Palladium incorporated on the hafnium sublattice in monoclinic hafnium oxide (space group P21/c, #14) (defect charge -1, electron spin 1/2, point symmetry ~C1) was studied in r2SCAN on HSE06 geometries, where its total spin population on the Hf atoms equals 0.03 electrons, its total spin population on the O atoms equals 0.33 electrons and its total spin population on the Pd atoms equals 0.65 electrons.
Within DD-PBE0 on HSE06 geometries, La on Zr's site next to Ta on Hf's site in HfZrO4 (space group Pc) (polar orthorhombic phase, Hf and Zr in alternate (001) planes, charge -1, spin 1/2, about C1 symmetry) is found to have a total spin population on the Hf atoms of 0.01 electrons, a total spin population on the La atoms of 0.00 electrons, a total spin population on the O atoms of 0.23 electrons, a total spin population on the Ta atoms of 0.67 electrons and a total spin population on the Zr atoms of 0.08 electrons.
Within r2SCAN on HSE06 geometries, Sc on Hf's site in HfSiO4 (space group I41/amd) (charge +1, spin 1, about C1 symmetry) (remark: a lower, rearranged state exists) is found to have a total spin population on the Hf atoms of -0.03 electrons, a total spin population on the O atoms of 2.08 electrons, a total spin population on the Sc atoms of -0.01 electrons and a total spin population on the Si atoms of -0.04 electrons.